Relaxed structures from a DFT study of Cu on Si's site at the Si core of the Frank partial of vacancy type in SiC (P63mc)

They can include metastable forms and reference structures, such as a clean host or a free molecule. Learned potentials proposed many of the starting structures, and made any amorphous part.

The defect in the dipole's cell (C360CuSi359, charge +1), relaxed in r2SCAN:
720
Lattice="15.9459 -19.0004 0.0069 16.0182 19.0004 0.1043 0 0 12.3107" pbc="T T T"
Si 19.47 -8.434 0.05
C 21.251 -8.993 0.054
Si 24.794 -8.029 0.066
C 14.191 -6.49 0.051
C 19.475 -6.549 0.074
Si 15.977 -5.932 0.07
Si 21.228 -5.864 0.076
C 16.022 -4.061 0.107
C 21.242 -4.004 0.097
C 10.705 -3.709 0.071
Si 17.787 -3.44 0.112
Si 12.546 -3.34 0.106
C 8.991 2.875 0.117
Si 21.257 3.969 0.144
C 10.691 5.614 0.116
Si 7.118 5.755 0.065
C 21.28 5.835 0.106
C 16.01 5.933 0.123
Si 12.461 6.386 0.119
Si 17.773 6.57 0.115
C 7.128 7.659 0.064
C 12.467 8.264 0.096
C 17.768 8.463 0.09
Si 10.66 8.694 0.087
Si 15.992 9.082 0.09
C 10.66 10.578 0.068
C 17.86 -1.568 0.151
C 12.684 -1.512 0.19
Si 10.983 -0.87 0.248
Si 16.126 -0.936 0.163
Si 21.332 -0.924 0.154
C 16.121 0.93 0.194
Si 19.533 1.545 0.215
Si 14.391 1.553 0.208
C 14.293 3.413 0.163
C 19.494 3.416 0.155
Si 10.74 3.76 0.153
Si 16.035 4.059 0.153
C 11.043 0.918 0.294
C 21.261 0.904 0.288
Si 9.236 1.049 0.398
Si 6.332 0.246 1.221
C 4.493 -0.356 1.348
C 25.444 0.488 1.303
C 7.995 -3.327 1.401
C 2.63 -2.901 1.442
Si 4.455 -2.311 1.416
Si 0.797 0.328 1.425
C 16.793 -16.749 1.468
C 18.623 -14.197 1.519
C 13.247 -14.027 1.499
Si 15.04 -13.48 1.512
Si 20.407 -13.513 1.546
C 15.046 -11.566 1.543
C 9.731 -11.108 1.517
Si 13.286 -10.825 1.536
C 7.943 -8.395 1.5
Si 11.512 -8.153 1.539
C 6.163 -5.681 1.475
Si 7.968 -5.237 1.459
C 30.912 -0.3 1.536
Si 27.275 0.551 1.465
C 6.351 2.289 1.475
Si 2.667 2.883 1.468
C 20.403 -11.586 1.574
Si 18.608 -10.994 1.561
C 18.596 -9.097 1.581
C 13.264 -8.933 1.555
C 23.923 -8.74 1.601
Si 16.827 -8.458 1.578
Si 22.117 -8.297 1.597
C 16.838 -6.569 1.605
C 22.116 -6.426 1.613
C 11.516 -6.268 1.557
Si 18.603 -5.939 1.616
Si 13.336 -5.836 1.593
Si 23.86 -5.687 1.602
C 18.635 -4.068 1.645
C 13.391 -3.984 1.64
C 23.833 -3.846 1.602
Si 20.386 -3.411 1.646
Si 9.811 -3.022 1.614
Si 25.44 -2.899 1.593
C 29.111 -2.919 1.566
Cu 24.086 -0.864 1.632
C 27.412 2.542 1.562
Si 29.215 3.043 1.574
Si 8.036 3.319 1.629
Si 23.887 3.771 1.574
C 8.031 5.224 1.617
C 23.937 5.624 1.589
Si 25.756 5.991 1.6
Si 9.779 6.109 1.646
Si 20.419 6.497 1.641
C 9.797 7.991 1.628
Si 7.982 8.383 1.605
C 15.121 8.429 1.633
C 20.418 8.382 1.62
Si 23.995 8.712 1.607
Si 13.328 8.953 1.631
Si 18.657 9.073 1.624
C 13.315 10.855 1.608
C 18.641 10.973 1.605
Si 11.507 11.318 1.602
Si 22.201 11.405 1.601
Si 16.858 11.634 1.603
C 11.487 13.245 1.591
C 16.841 13.558 1.582
Si 13.217 14.106 1.581
Si 18.638 14.171 1.575
Si 14.978 16.762 1.553
Si 15.178 -3.421 1.652
C 15.269 -1.555 1.7
C 20.468 -1.552 1.689
Si 13.548 -0.915 1.727
Si 18.718 -0.942 1.696
C 18.694 0.923 1.75
Si 16.96 1.561 1.732
C 11.68 3.325 1.705
C 22.105 3.324 1.686
C 16.896 3.438 1.695
Si 13.414 3.997 1.696
Si 18.645 4.051 1.689
C 13.372 5.848 1.662
C 18.642 5.927 1.657
Si 15.128 6.542 1.657
C 9.932 -1.182 1.818
C 13.565 0.927 1.757
Si 11.833 1.514 1.808
Si 22.167 1.466 1.846
C 8.762 -0.103 2.065
C 7.301 -0.571 2.579
Si 24.603 1.192 2.816
Si 7.176 -2.527 2.895
Si 3.563 0.31 2.92
C 14.06 -16.685 3.005
Si 15.884 -16.092 3.014
C 15.921 -14.169 3.046
Si 12.385 -13.302 3.043
Si 8.846 -7.86 3.038
C 8.831 -5.957 3.016
Si 5.31 -4.957 3.006
C 5.344 -3.006 2.965
C 1.726 -0.323 2.955
C 28.104 -0.255 3.042
C 3.591 2.24 2.999
Si 5.401 2.916 3.024
Si 17.716 -13.552 3.062
C 17.72 -11.635 3.094
C 12.383 -11.388 3.07
Si 15.944 -10.968 3.088
Si 21.264 -10.88 3.121
Si 10.636 -10.577 3.059
C 15.934 -9.074 3.11
C 21.251 -8.993 3.129
C 10.599 -8.684 3.07
Si 14.176 -8.369 3.101
Si 19.469 -8.436 3.127
Si 24.794 -8.03 3.139
C 14.191 -6.49 3.129
C 24.791 -6.156 3.136
Si 15.977 -5.932 3.148
Si 10.658 -5.58 3.096
Si 26.497 -5.237 3.125
C 10.705 -3.71 3.149
C 26.455 -3.252 3.11
Si 28.165 -2.296 3.095
Si 29.984 0.365 3.076
C 24.704 3.044 3.083
Si 26.56 3.31 3.105
C 5.387 4.874 3.078
C 26.602 5.235 3.135
Si 7.118 5.754 3.143
Si 23.079 6.313 3.136
C 7.128 7.659 3.142
C 23.078 8.191 3.144
C 10.66 10.578 3.141
C 21.303 10.839 3.142
C 15.973 10.986 3.146
Si 14.174 11.563 3.142
Si 19.538 11.581 3.14
C 14.146 13.504 3.121
C 19.527 13.504 3.118
Si 15.929 14.192 3.117
C 15.906 16.121 3.095
Si 17.729 16.751 3.083
C 19.473 -6.552 3.151
Si 21.225 -5.869 3.157
C 16.022 -4.062 3.185
C 21.235 -4.014 3.178
Si 17.786 -3.441 3.191
Si 12.546 -3.341 3.184
Si 22.963 -3.312 3.156
C 17.859 -1.568 3.231
C 23.061 -1.482 3.202
Si 16.125 -0.936 3.241
Si 21.325 -0.933 3.249
C 8.991 2.874 3.195
C 14.294 3.413 3.24
C 19.496 3.415 3.231
Si 10.74 3.76 3.231
Si 21.258 3.969 3.22
Si 16.035 4.059 3.23
C 10.691 5.614 3.193
C 21.281 5.834 3.18
C 16.011 5.933 3.2
Si 12.461 6.386 3.196
Si 17.773 6.569 3.192
C 12.467 8.264 3.174
C 17.768 8.462 3.167
Si 10.66 8.694 3.164
Si 21.323 8.946 3.154
Si 15.992 9.082 3.168
C 12.684 -1.512 3.267
Si 10.982 -0.87 3.326
C 16.122 0.929 3.271
Si 19.549 1.546 3.295
Si 14.391 1.553 3.285
C 11.043 0.918 3.372
C 21.293 0.904 3.372
Si 9.236 1.049 3.475
Si 6.332 0.246 4.298
C 4.493 -0.357 4.426
C 25.291 0.431 4.443
C 16.792 -16.75 4.547
Si 7.967 -5.238 4.537
C 7.995 -3.327 4.479
C 2.629 -2.902 4.52
Si 4.455 -2.311 4.494
Si 0.795 0.327 4.504
Si 2.666 2.882 4.546
C 18.622 -14.198 4.597
C 13.238 -14.039 4.577
Si 15.035 -13.487 4.589
Si 20.407 -13.514 4.624
C 15.043 -11.57 4.62
C 9.731 -11.107 4.595
Si 18.608 -10.995 4.64
Si 13.285 -10.826 4.613
C 13.264 -8.933 4.632
C 7.943 -8.395 4.577
Si 11.512 -8.153 4.616
C 11.516 -6.268 4.635
C 6.162 -5.681 4.552
C 29.106 -2.923 4.639
Si 24.199 -1.106 4.621
C 30.908 -0.302 4.617
Si 27.21 0.524 4.561
C 6.351 2.289 4.553
C 27.376 2.514 4.64
Si 14.974 16.76 4.63
C 20.403 -11.586 4.651
C 18.596 -9.097 4.66
C 23.924 -8.741 4.678
Si 16.827 -8.458 4.656
Si 22.115 -8.304 4.675
C 16.838 -6.57 4.683
C 22.112 -6.44 4.691
Si 18.604 -5.94 4.694
Si 13.336 -5.836 4.67
Si 23.859 -5.713 4.685
C 18.634 -4.068 4.724
C 13.391 -3.984 4.718
C 23.839 -3.902 4.684
Si 15.177 -3.42 4.73
Si 20.382 -3.408 4.725
Si 9.811 -3.022 4.692
Si 25.475 -2.962 4.685
Si 29.196 3.026 4.651
Si 8.037 3.319 4.707
Si 23.884 3.774 4.65
C 8.031 5.224 4.694
C 23.938 5.627 4.661
C 13.372 5.847 4.74
C 18.643 5.927 4.733
Si 25.756 5.992 4.678
Si 9.78 6.108 4.723
Si 15.128 6.542 4.735
Si 20.419 6.497 4.717
C 9.798 7.99 4.705
Si 7.983 8.382 4.683
C 15.122 8.429 4.711
C 20.419 8.382 4.696
Si 23.995 8.712 4.684
Si 13.329 8.953 4.708
Si 18.657 9.073 4.701
C 13.314 10.855 4.684
C 18.641 10.973 4.683
Si 11.505 11.317 4.674
Si 22.201 11.405 4.678
Si 16.858 11.634 4.681
C 11.485 13.245 4.656
C 16.84 13.557 4.659
Si 13.215 14.103 4.655
Si 18.637 14.171 4.652
C 15.268 -1.555 4.778
C 20.453 -1.549 4.779
Si 13.547 -0.915 4.804
Si 18.711 -0.94 4.779
C 13.565 0.927 4.834
C 18.697 0.925 4.824
Si 16.961 1.563 4.807
C 11.68 3.325 4.782
C 22.098 3.343 4.766
C 16.896 3.439 4.772
Si 13.414 3.997 4.773
Si 18.646 4.051 4.766
C 9.931 -1.182 4.896
Si 11.833 1.514 4.885
Si 22.178 1.497 4.957
C 8.761 -0.103 5.143
C 7.301 -0.572 5.656
Si 24.49 1.263 5.91
C 5.344 -3.006 6.043
Si 7.176 -2.528 5.972
C 1.725 -0.324 6.032
Si 3.562 0.309 5.997
C 14.049 -16.692 6.082
Si 15.878 -16.096 6.091
C 15.917 -14.172 6.124
Si 17.714 -13.554 6.139
Si 12.385 -13.301 6.121
C 12.385 -11.387 6.148
Si 10.637 -10.577 6.137
C 10.599 -8.683 6.148
Si 8.846 -7.86 6.116
C 8.83 -5.957 6.094
Si 5.31 -4.957 6.083
C 28.075 -0.271 6.122
C 3.591 2.239 6.076
Si 5.401 2.916 6.102
C 17.718 -11.637 6.171
Si 15.942 -10.97 6.165
Si 21.264 -10.882 6.199
C 15.934 -9.075 6.187
C 21.251 -8.997 6.208
Si 14.176 -8.369 6.179
Si 19.471 -8.435 6.205
Si 24.798 -8.036 6.22
C 14.191 -6.49 6.207
C 19.476 -6.548 6.229
C 24.799 -6.169 6.22
Si 15.977 -5.932 6.225
Si 21.231 -5.866 6.232
Si 10.658 -5.58 6.174
Si 26.515 -5.254 6.214
C 10.704 -3.71 6.227
Si 22.983 -3.317 6.218
C 26.491 -3.327 6.207
Si 28.159 -2.326 6.178
C 23.14 -1.423 6.206
Si 29.97 0.357 6.152
C 24.707 3.082 6.171
Si 26.55 3.318 6.188
C 5.386 4.874 6.156
C 26.606 5.241 6.212
Si 7.118 5.754 6.22
Si 23.079 6.315 6.214
C 7.129 7.658 6.219
C 23.078 8.193 6.221
C 17.769 8.462 6.245
Si 10.662 8.692 6.241
Si 21.323 8.946 6.232
Si 15.993 9.081 6.245
C 10.664 10.574 6.219
C 21.303 10.839 6.219
C 15.973 10.985 6.223
Si 14.173 11.561 6.219
Si 19.537 11.581 6.218
C 14.143 13.502 6.198
C 19.527 13.504 6.196
Si 15.927 14.19 6.194
C 15.904 16.119 6.172
Si 17.727 16.75 6.161
C 16.021 -4.061 6.263
C 21.245 -4.002 6.253
Si 17.785 -3.44 6.269
Si 12.545 -3.341 6.261
C 17.855 -1.567 6.312
C 12.683 -1.512 6.345
Si 16.123 -0.936 6.32
Si 21.344 -0.921 6.311
C 16.122 0.93 6.347
C 8.991 2.875 6.272
C 14.294 3.413 6.317
C 19.494 3.417 6.31
Si 10.74 3.76 6.308
Si 21.254 3.979 6.3
Si 16.036 4.059 6.307
C 10.691 5.614 6.271
C 21.279 5.841 6.259
C 16.011 5.932 6.277
Si 12.462 6.385 6.274
Si 17.774 6.569 6.269
C 12.469 8.261 6.251
Si 10.982 -0.87 6.404
C 11.043 0.918 6.449
Si 19.54 1.547 6.375
Si 14.391 1.554 6.362
C 21.275 0.91 6.455
Si 9.235 1.049 6.553
Si 6.333 0.246 7.376
C 4.494 -0.357 7.503
C 25.261 0.454 7.507
C 16.789 -16.752 7.623
C 6.162 -5.681 7.63
Si 7.967 -5.238 7.614
C 7.995 -3.327 7.557
C 2.628 -2.902 7.598
Si 4.454 -2.312 7.572
Si 0.793 0.326 7.58
Si 27.191 0.529 7.636
C 6.351 2.289 7.63
Si 2.665 2.882 7.623
C 18.621 -14.199 7.674
C 13.237 -14.04 7.655
Si 15.033 -13.488 7.668
Si 20.406 -13.514 7.702
C 15.043 -11.571 7.698
C 20.403 -11.588 7.729
C 9.732 -11.105 7.673
Si 18.607 -10.995 7.717
Si 13.286 -10.825 7.691
C 18.597 -9.097 7.737
C 13.264 -8.933 7.71
Si 16.827 -8.458 7.733
C 7.943 -8.395 7.655
Si 11.512 -8.153 7.694
C 11.516 -6.268 7.713
Si 13.336 -5.836 7.748
Si 25.49 -2.969 7.749
C 29.111 -2.929 7.722
Si 24.22 -1.102 7.701
C 30.903 -0.305 7.692
C 27.372 2.516 7.717
Si 29.192 3.025 7.73
Si 23.883 3.788 7.732
C 23.937 5.636 7.742
C 11.494 13.224 7.746
C 16.839 13.557 7.737
Si 13.216 14.096 7.736
Si 18.636 14.17 7.73
Si 14.973 16.757 7.709
C 23.924 -8.744 7.757
Si 22.116 -8.304 7.752
C 16.839 -6.569 7.761
C 22.114 -6.438 7.768
Si 18.605 -5.938 7.771
Si 23.862 -5.709 7.758
C 18.638 -4.066 7.8
C 13.391 -3.984 7.796
C 23.84 -3.891 7.757
Si 15.176 -3.42 7.807
Si 20.389 -3.407 7.8
Si 9.81 -3.022 7.769
C 20.476 -1.548 7.843
Si 8.037 3.319 7.785
C 22.097 3.349 7.844
Si 18.645 4.052 7.845
C 8.031 5.224 7.772
C 13.373 5.847 7.818
C 18.642 5.928 7.812
Si 25.757 5.995 7.756
Si 9.78 6.109 7.801
Si 15.129 6.541 7.813
Si 20.419 6.5 7.797
C 9.8 7.99 7.783
Si 7.983 8.381 7.761
C 15.124 8.427 7.789
C 20.419 8.384 7.775
Si 23.995 8.712 7.762
Si 13.331 8.95 7.786
Si 18.657 9.073 7.779
C 13.319 10.849 7.763
C 18.64 10.974 7.76
Si 11.51 11.309 7.758
Si 22.2 11.405 7.756
Si 16.857 11.634 7.758
C 15.266 -1.555 7.856
Si 13.546 -0.915 7.882
Si 18.721 -0.94 7.851
C 13.565 0.928 7.911
C 18.691 0.925 7.904
Si 16.957 1.562 7.886
C 11.68 3.326 7.86
C 16.895 3.439 7.85
Si 13.414 3.997 7.851
C 9.931 -1.182 7.973
Si 11.833 1.514 7.963
Si 22.166 1.503 8.036
C 8.762 -0.103 8.221
C 7.301 -0.571 8.734
Si 7.176 -2.527 9.05
Si 24.481 1.266 8.997
C 5.344 -3.006 9.12
C 1.727 -0.324 9.108
Si 3.563 0.309 9.073
C 14.049 -16.691 9.159
Si 15.878 -16.096 9.168
C 15.918 -14.172 9.202
Si 17.714 -13.553 9.217
Si 12.385 -13.301 9.199
C 17.719 -11.636 9.249
C 12.385 -11.387 9.226
Si 15.942 -10.97 9.242
Si 10.637 -10.576 9.215
C 10.599 -8.682 9.226
Si 8.845 -7.86 9.194
C 8.83 -5.957 9.172
Si 5.31 -4.957 9.161
C 28.072 -0.269 9.194
Si 29.97 0.358 9.227
C 3.591 2.239 9.153
Si 5.401 2.916 9.179
C 5.387 4.874 9.233
Si 17.728 16.75 9.238
Si 21.265 -10.881 9.277
C 15.934 -9.075 9.264
C 21.251 -8.996 9.286
Si 14.176 -8.369 9.257
Si 19.471 -8.434 9.282
Si 24.797 -8.034 9.297
C 14.191 -6.49 9.284
C 19.477 -6.547 9.306
C 24.798 -6.165 9.297
Si 15.978 -5.932 9.303
Si 21.231 -5.865 9.309
Si 10.658 -5.58 9.252
Si 26.515 -5.253 9.291
C 16.022 -4.061 9.34
C 21.246 -4.001 9.33
C 10.704 -3.71 9.305
Si 17.787 -3.44 9.345
Si 12.545 -3.34 9.339
Si 22.985 -3.315 9.294
C 26.491 -3.326 9.286
Si 28.159 -2.324 9.255
C 23.143 -1.422 9.262
C 24.705 3.085 9.25
Si 26.549 3.318 9.267
C 26.606 5.242 9.29
C 10.691 5.614 9.349
Si 7.118 5.754 9.298
C 21.279 5.841 9.339
Si 23.078 6.317 9.295
Si 17.774 6.57 9.347
C 7.129 7.658 9.298
C 23.078 8.194 9.3
C 12.469 8.262 9.329
C 17.768 8.462 9.323
Si 10.662 8.693 9.321
Si 21.323 8.946 9.31
Si 15.993 9.081 9.323
C 10.664 10.575 9.301
C 21.303 10.84 9.298
C 15.973 10.985 9.302
Si 14.173 11.561 9.298
Si 19.537 11.581 9.296
C 14.144 13.501 9.28
C 19.527 13.504 9.273
Si 15.927 14.19 9.273
C 15.905 16.119 9.25
C 17.859 -1.567 9.383
C 12.683 -1.512 9.423
Si 16.125 -0.936 9.395
Si 21.346 -0.919 9.386
C 16.12 0.93 9.425
Si 14.39 1.554 9.44
C 8.991 2.875 9.35
C 14.293 3.413 9.395
C 19.494 3.417 9.388
Si 10.74 3.76 9.386
Si 21.254 3.978 9.379
Si 16.035 4.059 9.386
C 16.011 5.932 9.356
Si 12.462 6.385 9.352
Si 10.982 -0.87 9.482
C 11.043 0.918 9.527
C 21.267 0.909 9.531
Si 19.535 1.546 9.453
Si 9.236 1.049 9.63
Si 6.332 0.246 10.453
C 7.995 -3.327 10.634
Si 4.455 -2.311 10.649
C 4.494 -0.357 10.581
C 25.274 0.446 10.574
C 16.792 -16.75 10.699
C 13.238 -14.038 10.732
Si 15.035 -13.487 10.745
C 7.943 -8.395 10.733
C 6.162 -5.681 10.708
Si 7.967 -5.238 10.692
C 2.629 -2.902 10.675
Si 0.798 0.327 10.654
Si 27.203 0.529 10.713
C 6.351 2.289 10.708
Si 2.666 2.883 10.7
C 18.622 -14.198 10.751
Si 20.407 -13.513 10.779
C 15.043 -11.57 10.776
C 20.403 -11.586 10.807
C 9.731 -11.106 10.75
Si 18.608 -10.994 10.794
Si 13.286 -10.825 10.769
C 18.597 -9.096 10.814
C 13.264 -8.932 10.788
C 23.924 -8.74 10.836
Si 16.827 -8.457 10.81
Si 22.115 -8.302 10.83
Si 11.512 -8.153 10.772
C 16.839 -6.569 10.838
C 22.113 -6.436 10.845
C 11.516 -6.268 10.79
Si 18.605 -5.939 10.848
Si 13.336 -5.836 10.826
Si 23.859 -5.706 10.833
C 23.84 -3.891 10.833
Si 9.811 -3.022 10.847
Si 25.478 -2.956 10.815
C 29.108 -2.924 10.803
Si 24.205 -1.091 10.784
C 30.913 -0.302 10.764
C 27.376 2.516 10.796
Si 29.196 3.026 10.808
Si 23.884 3.781 10.813
C 23.937 5.631 10.823
Si 25.757 5.994 10.834
Si 7.983 8.383 10.839
Si 23.995 8.712 10.841
C 13.314 10.855 10.842
C 18.641 10.973 10.839
Si 11.505 11.318 10.841
Si 22.201 11.405 10.834
Si 16.858 11.634 10.836
C 11.485 13.247 10.836
C 16.84 13.557 10.815
Si 13.216 14.103 10.817
Si 18.637 14.171 10.808
Si 14.975 16.76 10.787
C 18.636 -4.067 10.877
C 13.391 -3.984 10.873
Si 15.178 -3.42 10.884
Si 20.386 -3.408 10.877
C 15.269 -1.555 10.932
C 20.466 -1.55 10.912
Si 18.715 -0.94 10.926
Si 8.037 3.319 10.862
C 11.68 3.325 10.938
C 22.1 3.34 10.921
C 16.895 3.439 10.928
Si 13.414 3.997 10.929
Si 18.644 4.052 10.923
C 8.031 5.224 10.85
C 13.372 5.847 10.896
C 18.642 5.928 10.89
Si 9.78 6.109 10.879
Si 15.128 6.542 10.891
Si 20.419 6.498 10.876
C 9.798 7.99 10.862
C 15.121 8.429 10.867
C 20.419 8.383 10.854
Si 13.329 8.953 10.864
Si 18.657 9.073 10.857
Si 13.548 -0.915 10.96
C 13.565 0.928 10.99
C 18.686 0.925 10.98
Si 11.833 1.514 11.041
Si 16.955 1.562 10.963
C 9.931 -1.182 11.051
Si 22.177 1.489 11.105
C 8.762 -0.103 11.298
C 7.301 -0.571 11.812
Si 7.176 -2.527 12.128
Si 24.541 1.237 12.088
C 14.06 -16.685 12.235
Si 15.884 -16.092 12.244
C 8.831 -5.957 12.249
Si 5.31 -4.956 12.239
C 5.344 -3.006 12.198
C 1.726 -0.323 12.186
Si 3.563 0.31 12.152
C 3.591 2.24 12.231
C 15.921 -14.169 12.279
Si 17.716 -13.552 12.294
Si 12.387 -13.299 12.276
C 17.72 -11.635 12.326
C 12.385 -11.386 12.303
Si 15.944 -10.968 12.319
Si 10.637 -10.577 12.293
C 15.934 -9.074 12.341
C 10.599 -8.683 12.304
Si 14.176 -8.369 12.334
Si 8.846 -7.86 12.272
Si 10.658 -5.58 12.329
Si 28.169 -2.296 12.336
C 23.089 -1.447 12.271
C 28.119 -0.259 12.261
Si 29.99 0.363 12.298
Si 5.402 2.916 12.257
C 24.71 3.073 12.332
Si 26.559 3.317 12.349
C 5.387 4.874 12.311
C 15.907 16.121 12.328
Si 17.729 16.751 12.316
Si 21.265 -10.88 12.355
C 24.792 -6.154 12.377
Si 26.498 -5.236 12.38
Si 22.973 -3.297 12.365
C 26.455 -3.25 12.382
C 26.607 5.241 12.367
Si 23.079 6.313 12.373
C 23.078 8.191 12.378
Si 21.323 8.946 12.388
C 21.303 10.839 12.375
C 15.973 10.986 12.379
Si 14.174 11.563 12.376
Si 19.538 11.581 12.373
C 14.146 13.504 12.357
C 19.527 13.504 12.351
Si 15.929 14.192 12.351
